Calculated properties

## [Cu(C2F3O2)(H2O)3]⁰(aq), distorted tetrahedral, singlet, ligand bound by 1 carboxyl O; ligand, in any protonation state: trifluoroacetate
ωB97M-V/SMD//B3LYP-D4 with no outer waters results
Cu–O(carboxyl) Wiberg bond index: 0.17
smallest Cu–O(water) Wiberg bond index (WBI): 0.07
greatest Cu–Ow Wiberg index among the water ligands: 0.13

## aqueous half-reaction [Co(CH2N5)(H2O)5]²⁺ + e⁻ ⇌ [Co(CH2N5)(H2O)5]⁺, ligand, in any protonation state: 5-aminotetrazolate
ωB97M-V/SMD//B3LYP-D4 with no outer waters and a literature proton hydration energy results
remark: this method missed its lab check; the method's mean absolute error on like measurements is 0.49 V; a ligand is largely a radical, so the oxidation state is only formal
standard reduction potential vs. SHE: 1.62 V

## the gas-phase dissociative electron attachment e⁻ + BH2(CF3) → BH2 + CF3⁻
PBE0-D3(BJ)//ωB97X-D3(BJ) results
remark: not checked against measurements
thermochemical onset at 0 K: 2.73 eV

## the product complex of the gas-phase reaction Ti(N(CH3)2)4 + Si(OH)(NH2)3 → Ti(OSi(NH2)3)(N(CH3)2)3 + HN(CH3)2, singlet; second reactant: a molecular model of a silanol on nitride; surface modeled: silicon nitride
PW6B95-D3(BJ)//ωB97X-D3(BJ) results
remark: not checked against measurements
ΔH(298 K) relative to separated reactants: -124.0 kJ mol⁻¹

## Ni2Al3 [P-3m1, No. 164], (0001) surface plane, outer planes as cut: Al/Ni/Al/Al at depths of 0.0/0.7/1.7/3.2 Å, axes: 4.0 × 4.0 × 4.9 Å
RPBE//rev-vdW-DF2 results
remark: not checked against measurements
surface energy γ (at mid-range chemical potentials): 1.8 J/m2

## CH3F/PtSi(011), Si-terminated, axes b < a < c
detailed balance with unit sticking on r²SCAN+rVV10//rev-vdW-DF2 results
remark: the same calculation in rev-vdW-DF2 missed its lab check on binding energies
log10 of the desorption rate constant in s⁻¹ at 200 °C: 11.8
log10 of the desorption rate constant in s⁻¹ at 300 °C: 12.1
log10 of the desorption rate constant in s⁻¹ at 400 °C: 12.2

## amorphous In-Zn-O with In:Zn = 1:2, O atom (bonded to 3 In and 1 Zn; 3.22 Å from the defect) at an O vacancy (charge 0; the missing O was bonded to 3 In and 1 Zn; nearest metals In at 1.2 Å, Zn at 2.1 Å, In at 2.3 Å, In at 3.1 Å and In at 3.2 Å)
r2SCAN results
remark: such values missed their lab check; a learned potential made the glass; the structure isn't a minimum in HSE06; the sign means little, as η is near 1
¹⁷O quadrupolar coupling constant C_Q: -1.45 MHz
EFG asymmetry parameter η: 0.95

## Q³ α-cristobalite SiO2(101) surface (4.9 SiOH nm⁻²), band of the bend of OH bonded to Si (2 modes per cell) at the reacting site after the step O-MoCl4* + H2O → O-MoCl3(OH)* + HCl (earlier: MoCl5 binds at O-H and loses Cl as HCl), lateral cell size 1.6 nm²
r²SCAN+rVV10 results
remark: such values missed their lab check in r2SCAN+rVV10; the product may have lower forms
lower end of the band's harmonic frequency range: 991 1/cm
highest harmonic normal-mode frequency within the band: 1024 1/cm

## lanthanum- and gallium-doped Pca2_1 ZrO2 with the two dopants on 3.12% and 3.12% of the cation sites respectively and 1.56% of the O sites vacant for charge compensation, 0 GPa, one Zr30LaGaO63 quasirandom supercell, spatially uniform +P to −P switching, tetragonal pathway
LDA results
remark: not checked against measurements
switching barrier Eb: 24.9 meV per formula unit
total energy change on polarization reversal with the dopant configuration frozen: 19.7 meV per formula unit
Psp (half the switching charge along c): 50.0 μC cm⁻²

## 4H-SiC, Sb substituting for C, 4H polytype, C(h) site, neutral charge state, 1 unpaired electron, defect concentration 1×10²⁰ cm⁻³, directionally averaged
HSE06 (partly with r²SCAN force constants) + T-matrix and Boltzmann transport results
remark: the same calculation in r2SCAN missed its lab check; leaves out scattering by the defect's spin or reorientation; from a small supercell, whose images affect the defect strongly
lattice thermal conductivity at room temperature with defect scattering from the mass difference only: 163 W/(m K)
κL (300 K, defect IFC perturbation only): 281 W/(m K)

## O vacancy with added S near the amorphous SiO2/amorphous InGaZnO4 interface (model 2), 0.5 Å deep in a-InGaZnO4, measured from interface 2
HISS results
remark: one site in one model; shallow levels aren't counted
q(EF = E_VBM), a-InGaZnO4: 1 e
charge state of lowest formation energy at the conduction band minimum of amorphous InGaZnO4: 0.00 e

## Si(001)-(2×1):Br surface, apart from the reacting sites, reaction GeH4(g) → GeH3* + H* (dissociative adsorption) at the two atoms of one dimer (bare Si and bare Si), 2.36 nm² slab cell
RPBE//r²SCAN+rVV10 results
remark: r2SCAN+rVV10 missed its lab check on barriers
activation barrier relative to the adsorbed state: 0.24 eV
ΔE‡ measured from the infinitely separated reactants: 0.25 eV
reverse reaction barrier: 1.89 eV

## reaction SiCl3CH3* → CH3* + SiCl3* on Ni-terminated δ-Ni2Si(100) (axes b < a < c)
harmonic transition-state theory on RPBE//rev-vdW-DF2 results
log10 k_fwd (s⁻¹) at 200 °C: 1.7
log10 k_fwd (s⁻¹) at 300 °C: 3.5
log10 k_fwd (s⁻¹) at 400 °C: 4.8
log10(k_rev/s⁻¹) at 300 °C, per site at unit coverages: 2.9
log10 of the probability of reaction per surface impingement from the gas at 300 °C: -13.3

## W in place of one Al atom 2.1 Å below the Al/Ru-terminated RuAl(110) surface
BEEF-vdW on rescaled rev-vdW-DF2 geometries results
remark: the same calculation in rev-vdW-DF2 missed its lab check on pure metals
E_sub (W replacing Al, solid W and Al as references): 0.37 eV
E_segr from a like site at 4.2 Å depth to this site (negative if exothermic): -0.02 eV

## bare Cu(100), etch step CH3Cl(g) → CH3 (on 2 Cu) + Cl (on 4 Cu) (CH3Cl breaking its C-Cl bond), 1.01 nm² cell
r²SCAN+rVV10 results
Cl-C separation at the saddle point (bond broken in the reaction): 2.29 Å
lower bound on ν‡, the imaginary frequency at the saddle point: 396 1/cm

## product complex (PC) for the ligand exchange WCl5(g) + AlI3(g) → WCl4I(g) + AlClI2(g), S = 1/2
PBE0-D3(BJ)//ωB97X-D3(BJ) results
remark: not checked against measurements; strong spin-orbit coupling is left out
ΔH(298 K) relative to separated reactants: -118.3 kJ mol⁻¹

## CH_ad → Cad + H_ad on Co/Si-terminated CoSi2(110)
optB88-vdW//rev-vdW-DF2 results
remark: the same calculation in rev-vdW-DF2 missed its lab check
ETS − EIS, with the adsorbed reactant as initial state: 1.80 eV

## wurtzite-structured Al0.67Sc0.33N(0001) thin film with zirconium-terminated ZrB2(0001) top and bottom electrodes shorted together, abrupt-interface single-domain slab with 8 cation planes, minority cations forming ordered zigzag chains, film lattice imposed in plane on AlB2-type ZrB2
LDA on r²SCAN+rVV10 geometries results
remark: the same calculation in r2SCAN+rVV10 missed its lab check; carriers spilled into the film in r2SCAN+rVV10, so barriers and fields reflect a pinned band edge, not the interface; includes any change in the interface's bonding
Φn(P away from electrode) − Φn(P toward electrode): -1.28 eV

## electron-induced loss of a singly charged oxygen cation from gas-phase WO2(OH) leaving neutral WO(OH) and 2 free electrons
ωB97M-V//ωB97X-D3(BJ) results
remark: not checked against measurements
thermochemical onset at 0 K: 20.90 eV

## glassy HfSiO4, reaction Hf-O + NH3 → Hf-NH2 + H-O of one molecule with one Hf-O bond, for one 1.93 Å Hf–O bond chosen for its low-energy transition state, attacked Hf coordinated by 6 O, leaving O by 2 Hf, Hf–O–Hf angle 144°
rev-vdW-DF2 on r²SCAN+rVV10 geometries results
remark: barely checked against measurements; a learned potential made the glass; other bonds change too; probably about 0.2 eV too low, to judge by coupled cluster on molecules; the search is unsure in glasses with a metal; includes the molecule's move from another atom, where it may react more easily; the attacked bond doesn't fully break
activation energy Ea from the lowest-energy pre-reaction state at the bond: 0.46 eV

## wurtzite AlN with Ca on 16.7% of the cation sites and Si on 16.7% of the cation sites, (0001) film at +3% biaxial strain, one quasi-random Al32Ca8Si8N48 cell
PBEsol results
remark: not checked against measurements
κ⊥ (static, perpendicular to c, fixed strain): 10.69
c-axis static dielectric constant, strain-clamped: 11.56

## single gas-phase pair of neutral Ca and W atoms, lowest electronic state obtained, classical binary collision, repulsive part of the potential only, tungsten on calcium at rest, incident energy in the lab frame
scalar-relativistic r²SCAN results
remark: not checked against measurements
Sn at 559 eV: 689 eV Å²
Sn at 1676 eV: 1300 eV Å²
Sn at 5587 eV: 2390 eV Å²
Sn at 16761 eV: 3750 eV Å²

## the reaction AlH3Cl* + TaCl4* → TaHCl4* + AlH2Cl* on Al-terminated Al3Ta(110)
harmonic transition-state theory on optB88-vdW//rev-vdW-DF2 results
remark: the same calculation in rev-vdW-DF2 missed its lab check on barriers; a lower path, on which other bonds change too, may exist
log10(k_rev/s⁻¹) at 300 °C, per site at unit coverages: 6.8

## amorphous Ta2O5 with 4.7 OH/nm², reaction O-H* + HfCl4 → O-HfCl3* + HCl at a full inhibitor layer of butanethiol (bound by BuSH + OH* → C4H9S* + H2O; 3.1 per nm²), lateral cell area: 1.27 nm²
optB88-vdW//r²SCAN+rVV10 results
remark: not checked against measurements; an unconfirmed saddle; one patch of a glass that a learned potential made; the slab has a lower form
transition-state level, with the zero of energy at the separated reactants: -0.68 eV
activation energy from the adsorbed state: 0.75 eV
change in transition-state energy due to the inhibitor (inhibited − uninhibited, most favorable site on each): 0.66 eV